Calculated properties

NaB2CN (Pmmn) by r²SCAN => net moment 0.0 μB per atom
Cs4Pu3O12 (I4/mmm) by r²SCAN => energy of formation -2.3 eV per atom
zirconium dichloride (ZrCl2) (Pnma) by GGA-PBE => density 3.42 g/cm³, energy above competing phases 33 meV/atom, cohesive energy 4.70 eV/atom
NaCl-type copper(I) iodide by r²SCAN+rVV10 => energy of formation 0.0 eV per atom [observed: CuI (F-43m): formation enthalpy = -67.8 kJ/mol (298.15 K)]
actinium chloride (AcCl3) (P6_3/m) by G0W0@r²SCAN => calculated excess of the least direct gap over the band gap by G0W0, before the exciton 0.02 eV
BaB2OF6 (C2) by GGA-PBE => calculated band gap 6.3 eV
RbNbO(AsO4)Cl (P4/nmm) by r²SCAN => volume 19 Å³ per atom
Cs4BiSbCl12 (R-3m), gap: HSE06 by the Bethe-Salpeter equation (on r²SCAN's bands, from HSE06's gap) => photon energy of the first bright exciton (counted from HSE06's gap) 0.67 eV